Crystal & Symmetry & System & Method & Remark & Result \\
\hline
diamond cubic silicon & No. 227 & selenium–oxygen complex (Se$_{\mathrm{Si}}$–O$_{\mathrm{i}}$), charge +1, spin 1/2, about Cs symmetry, nucleus: Se with 4 Si at 2.43 to 2.59 Å, part of the defect, 2.59 Å from the atom with the most spin & hybrid DFT (HSE06) & probably depends on the cell's size & spin-up minus spin-down electron count in the atom's Voronoi cell 0.028 electrons; site-projected net spin of s character (PAW sphere) 0.045 electrons; p-orbital spin population in the atom's PAW sphere -0.025 electrons; atomic d spin population ρ$_d$ (PAW sphere) 0.002 electrons \\
cubic diamond (carbon) & - & ruthenium on a lattice site (Ru$_{\mathrm{C}}$), charge +1, spin 1/2, about D2d symmetry, nucleus: Ru with 12 C at 1.82 to 2.58 Å, part of the defect and with the most spin & r2SCAN on HSE06 geometries & not a gapped ground state in this method & spin-up minus spin-down electron count in the atom's Voronoi cell 0.436 electrons \\
monoclinic zirconium dioxide & No. 14 & chlorine–vacancy complex (Cl$_{\mathrm{O}}$–Vac$_{\mathrm{O}}$), charge 0, spin 1/2, on the O site with 3 Zr at a mean 2.09 Å and the O site with 3 Zr at a mean 2.09 Å, about C1 symmetry, nucleus: Zr with 6 O at 2.03 to 2.32 Å and 1 Cl at 2.47 Å, 4.59 Å from the atom with the most spin & hybrid DFT (HSE06) & - & spin-up minus spin-down electron count in the atom's Voronoi cell 0.007 electrons; site-projected net spin of s character (PAW sphere) 0.001 electrons; atomic d spin population ρ$_d$ (PAW sphere) 0.004 electrons \\
germanium-I & - & tungsten on a lattice site (W$_{\mathrm{Ge}}$), at the measured lattice, charge -1, spin 1/2, about D2d symmetry, nucleus: W with 4 Ge at 2.44 to 2.45 Å, part of the defect and with the most spin & hybrid DFT (HSE06) & - & spin-up minus spin-down electron count in the atom's Voronoi cell 0.879 electrons; site-projected net spin of s character (PAW sphere) 0.067 electrons; p-orbital spin population in the atom's PAW sphere -0.001 electrons; atomic d spin population ρ$_d$ (PAW sphere) 0.683 electrons \\
HfSiO4 & I41/amd & Si on Hf's site next to Si on Hf's site, charge +3, spin 3/2, about C1 symmetry, nucleus: Hf with 8 O at 2.04 to 2.33 Å, 4.05 Å from the atom with the most spin & r2SCAN on HSE06 geometries & - & spin-up minus spin-down electron count in the atom's Voronoi cell -0.020 electrons \\
4H-silicon carbide & - & aluminum replacing silicon next to vanadium replacing silicon, 4H polytype, charge -1, spin 1/2, on the hexagonal site of Si and the quasi-cubic site of Si, about Cs symmetry, nucleus: V with 4 C at 1.92 to 1.98 Å, part of the defect and with the most spin & hybrid DFT (HSE06) & - & spin-up minus spin-down electron count in the atom's Voronoi cell 1.019 electrons; site-projected net spin of s character (PAW sphere) 0.009 electrons; p-orbital spin population in the atom's PAW sphere 0.001 electrons; atomic d spin population ρ$_d$ (PAW sphere) 0.994 electrons \\
anatase titanium dioxide & - & cobalt replacing titanium (Co$_{\mathrm{Ti}}$), charge 0, spin 1/2, about C2v symmetry, nucleus: O with 1 Co at 1.92 Å and 2 Ti at 1.92 Å, 1.92 Å from the atom with the most spin & r2SCAN on HSE06 geometries & a lower, rearranged state exists & spin-up minus spin-down electron count in the atom's Voronoi cell -0.006 electrons \\
wurtzite AlN & P63mc & Li on Al's site next to Sc on Al's site, charge -1, spin 1/2, about Cs symmetry, nucleus: Sc with 5 N at 2.03 to 2.78 Å, part of the defect, 2.05 Å from the atom with the most spin & PBEsol on HSE06 geometries & - & spin-up minus spin-down electron count in the atom's Voronoi cell 0.004 electrons \\
A-type lanthana & - & hafnium–vacancy complex (Hf$_{\mathrm{La}}$–Vac$_{\mathrm{O}}$), charge -3, spin 1, on the O site with 4 La at a mean 2.39 Å, about Cs symmetry, nucleus: La with 6 O at 2.40 to 3.03 Å, 3.69 Å from the atom with the most spin, mean of 2 alike & hybrid DFT (HSE06) & the ground state is unsure & spin-up minus spin-down electron count in the atom's Voronoi cell 0.334 electrons; site-projected net spin of s character (PAW sphere) 0.005 electrons; p-orbital spin population in the atom's PAW sphere 0.015 electrons; atomic d spin population ρ$_d$ (PAW sphere) 0.124 electrons; N$_f$↑ − N$_f$↓ in the atom's PAW sphere 0.014 electrons \\
ZrSiO4 & I41/amd & Al on Si's site next to P on Si's site, charge +1, spin 1/2, about Cs symmetry, nucleus: Si with 4 O at 1.63 Å, 3.32 Å from the atom with the most spin & hybrid DFT (HSE06) & - & spin-up minus spin-down electron count in the atom's Voronoi cell -0.001 electrons \\
zinc-blende gallium phosphide & - & magnesium–magnesium complex (Mg$_{\mathrm{Ga}}$–Mg$_{\mathrm{Ga}}$), charge -1, spin 1/2, about C2v symmetry, nucleus: Ga with 4 P at 2.35 to 2.37 Å, 5.97 Å from the atom with the most spin, mean of 2 alike & r2SCAN on HSE06 geometries & probably depends on the cell's size & spin-up minus spin-down electron count in the atom's Voronoi cell 0.009 electrons \\
cubic Y2O3 & Ia-3 & Sb on Y's site, charge +1, spin 1/2, on the Y site with 6 O at a mean 2.28 Å, about C3 symmetry, nucleus: Y with 6 O at 2.24 to 2.33 Å, 4.01 Å from the atom with the most spin, mean of 3 alike & r2SCAN on HSE06 geometries & this charge is never the stable one & spin-up minus spin-down electron count in the atom's Voronoi cell 0.004 electrons \\